DFT results

[PBEsol] Sn7Si5 (space group P3m1, #156), uniaxial [11-20] strain of -2.4%: E(ε) − E(0) = 2.754 meV per atom, uniaxial stress (tension positive) = -1.376 GPa
[PBEsol] ordered Hg0.5Zn0.5Se (space group P3m1, #156): bulk modulus B_0 = 56 GPa
[PBE] Li4Rh2CdPb (space group R3m): N(E) within ~0.2 eV of E_F = 0.361 states/eV per atom
[PBEsol] HfSiO4 (space group Cmmm), at 5 GPa: calculated energy gap = 1.8 eV [experiment: HfSiO4 (amorphous) at ambient pressure: band gap = 6.0 eV]